## bare Ta(110), ordered monolayer of the carboxylic acid C7H5F9O2 (R-COOH → RCOO* + ½ H2, R = 1H,1H,2H,2H-perfluorohexyl), 3.26 molecules per nm², 1 per cell
BEEF-vdW on rev-vdW-DF2 geometries results
remark: this kind of calculation missed its lab check; such changes were mostly too negative; a carboxylate has bent over, and binds through its carbon too
work function shift ΔΦ on coating: 0.47 eV

## reaction Al(C2H5)3* → Al(C2H5)2* + C2H5* on Al-terminated γ-TiAl(110) precovered with 6.6 C2H5 per nm², cell cross-section 1.37 nm^2
r2SCAN+rVV10//rev-vdW-DF2 results
remark: the same calculation in rev-vdW-DF2 missed its lab check on clean surfaces' barriers; the barrier may be too high, as the path starts above the reactants' lowest state; the saddle has no imaginary mode on a rigid slab; the surface itself rearranges; the layer rearranges into a higher form than its reference, and a lower one may exist; may include a further rebuilding of the surface; the slab's lower magnetic state isn't used; it binds differently on the clean surface
TS energy shift, covered minus clean surface, gas-referenced: 3.49 eV

## polar Pca2₁ phase of HfO2 with 12.5 cat.% Gd and F on 6.25% of anion sites, 0 GPa, one Hf28Gd4O60F4 quasirandom supercell, spatially uniform +P to −P switching, tetragonal pathway
HSE06 on r2SCAN+rVV10 geometries results
remark: not checked against measurements
polarization reversal barrier: 79.8 meV per formula unit

## V_Ga near the HfO2/GaN(0001) interface, depth 1.6 Å in GaN, interface 2 = N-polar (000-1) GaN meeting HfO2, 4 N nearest neighbours
HISS results
remark: one site in one model; a metastable level in HSE06; includes a wider rearrangement of the stack; not converged with the cell's size; the same calculation in HSE06 missed its lab check
thermodynamic charge-state transition energy (+3/+2) from the valence band top of GaN: 1.15 eV
thermodynamic charge-state transition energy (0/-3) from the valence band top of GaN: 2.90 eV
thermodynamic charge-state transition energy (-1/-2) from the valence band top of GaN: 3.98 eV
thermodynamic charge-state transition energy (-2/-3) from the valence band top of GaN: 1.95 eV

## Mg_2 on O-terminated TiN(111), O filling every site of the next N layer, lowest total energy among the structures sampled, no cluster-surface reaction
RPBE results
remark: the same calculation in r2SCAN+rVV10 missed its lab check; an idealized termination
binding energy per atom relative to isolated adatoms (positive = bound): -0.22 eV
binding energy of one atom to the rest of the adsorbed cluster, relative to an isolated adatom (positive if bound): -0.44 eV
energy per atom above the bulk-metal reference: -0.49 eV
cohesive energy per atom of the adsorbed cluster, including its bonding to the surface, vs. free atoms (positive = bound): 1.82 eV

## the gas-phase ligand exchange SiH2I2 + BCl3 → SiHClI2 + BHCl2
transition-state theory with Eckart tunneling on ωB97M-V//ωB97X-D3(BJ) results
remark: not checked against measurements
decadic logarithm of the fraction of reactive collisions in the infinite-pressure limit at 100 °C: -18.7
decadic logarithm of the fraction of reactive collisions in the infinite-pressure limit at 200 °C: -16.0
decadic logarithm of the fraction of reactive collisions in the infinite-pressure limit at 300 °C: -14.2
decadic logarithm of the fraction of reactive collisions in the infinite-pressure limit at 400 °C: -12.9

## monoclinic ZrO2, La at the Zr position neighboring an O vacancy defect, charge -2, spin 1/2, on the O site with 3 Zr at a mean 2.09 Å, about C1 symmetry, nucleus: Zr with 6 O at 2.16 to 2.46 Å, with the most spin
r2SCAN on HSE06 geometries results
remark: hardly checked against measurements for such a metal; the orbital term is left out, and may be large; the isotropic part lacks core polarization; in a test radical the isotropic part was over 25% off the all-electron value
anisotropic component (A∥ − A_iso)/2 of the ⁹¹Zr hyperfine tensor: 11.0 MHz

## Ti5Si3 (#193), vacancy-mediated vanadium diffusion, Ti-site species + V_Ti pair, chemical-potential range cut off by elemental precipitation or spontaneous vacancies, stability against other compounds not imposed
RPBE on r2SCAN geometries results
remark: the same calculation in r2SCAN missed its lab check; diffusion in real samples may be far faster
activation energy for diffusion including vacancy formation in the titanium-rich limit: 5.53 eV
activation energy for diffusion including vacancy formation in the silicon-rich limit: 4.33 eV

## Si2N2O (#36), Al at the Si position neighboring B at the Si position, charge -1, spin 1/2, about C1 symmetry, nucleus: O with 2 Si at 1.62 to 1.63 Å, 2.72 Å from the atom with the most spin
HSE results
¹⁷O HFC principal value A_ii (lowest in magnitude): 1.58 MHz
¹⁷O A-tensor eigenvalue of intermediate magnitude: 1.75 MHz
¹⁷O HFC principal value A_ii (greatest in magnitude): -9.02 MHz
core correction A_1c to the ¹⁷O Fermi-contact hyperfine coupling: 2.71 MHz

## reaction 1/2 [CoCl2]2(g) + 2/3 SiH3CH3(g) → Co(s) + 2/3 SiCl3CH3(g) + H2(g)
rev-vdW-DF2 results
remark: this method missed its lab check, putting depositions too far uphill
electronic energy change of the reaction, ΔE: -2.47 eV
reaction Gibbs energy at 200 °C with all gaseous species at partial pressures of 1 bar: -2.52 eV
reaction Gibbs energy at 300 °C with all gaseous species at partial pressures of 1 bar: -2.52 eV
reaction Gibbs energy at 400 °C with all gaseous species at partial pressures of 1 bar: -2.53 eV

## wurtzite GaN (P63mc), Mo on Ga's site, charge +1, spin 1, about C3v symmetry, nucleus: Ga with 4 N at 1.93 to 1.99 Å, 3.17 Å from the atom with the most spin, mean of 3 alike
DD-PBE0 on HSE06 geometries results
⁶⁹Ga nuclear quadrupole coupling eQV_zz/h: 16.3 MHz
net spin within the atom's Voronoi cell: 0.011 electrons

## adsorbate-free wurtzite ZnO(10-10), reaction Zn* + Hdmae(g) → Zn(dmae)* + H* (on O) (dmae = 2-dimethylaminoethoxide) at a top Zn atom (originally bonded to 3 O), 1.34 nm^2 surface supercell
rev-vdW-DF2//r2SCAN+rVV10 results
remark: not checked against measurements
ΔE_rxn for the ligand-uptake step: -2.26 eV

## gas-phase dissociative electron attachment e⁻ + PH2(hmds) → PH(hmds)⁻ + H, hmds: bis(trimethylsilyl)amido
r2SCAN-D4//ωB97X-D3(BJ) results
remark: not checked against measurements
0 K thermochemical threshold energy: 1.98 eV

## C2H2 on Al-terminated Ni2Al3(10-11)
r2SCAN+rVV10//rev-vdW-DF2 results
remark: the same calculation in rev-vdW-DF2 missed its lab check on binding energies
adsorption free energy in the harmonic approximation at 200 °C and 10 Pa: -1.85 eV
adsorption free energy in the harmonic approximation at 300 °C and 10 Pa: -1.59 eV
adsorption free energy in the harmonic approximation at 400 °C and 10 Pa: -1.33 eV

## Zn2SnO4 (P4122), W on Zn's site, on the 4a site with 6 O neighbours at a mean 2.13 Å
r²SCAN results
Bader charge on W for defect charge state q = +4: 3.11 e
Bader charge on W for defect charge state q = +3: 2.79 e
Bader charge on W for defect charge state q = +2: 2.43 e

## the gas-phase oxidative addition Pt(CH2CHCH2)2 + CH3CH2I → Pt(CH2CHCH2)2(C2H5)I
PBE0-D3(BJ)//ωB97X-D3(BJ) results
remark: the same calculation in ωB97M-V missed its lab check on transition metals' reaction enthalpies
enthalpy of reaction at 298 K: -13.2 kJ mol⁻¹